Computed values

1. amorphous InGaZnO4 of low density (5.53 g/cm³), O vacancy (charge +1; the missing O was bonded to 2 In and 1 Ga; nearest metals In at 2.0 Å, Ga at 2.0 Å, In at 2.7 Å, Ga at 2.9 Å and Zn at 3.3 Å): HSE06 on r2SCAN geometries (remark: not checked against measurements; a learned potential made the glass; this form is never the stable one in HSE06) standard deviation of the whole ESR pattern from In, Ga and H hyperfine splittings 166.8 mT, standard deviation of the whole ESR pattern from In, Ga and H hyperfine splittings (without the nucleus that adds most) 36.3 mT, participation ratio of the spin (as a share of a cell of about 170 atoms) 0.046
2. trigonal SiO₂ (P3₁21), α-quartz type, relaxed shear deformation along [0001] on (112̄0): r2SCAN meta-GGA (remark: the indices depend on the axes' setting, which may be turned 180° about c from the usual one) distance between the Si-O neighbours that the load stretches most (at 10.1% shear strain) 1.624 Å, distance between the Si-O neighbours that the load stretches most (at 10.5% shear strain) 1.623 Å